At the r2SCAN+U level, Cu2MgMn4(PO4)6 (#5) shows an enthalpy of formation of -2.17 eV per atom.
At the r²SCAN level, Na3NpV2S6 (#12) shows an enthalpy of formation of -1.55 eV per atom.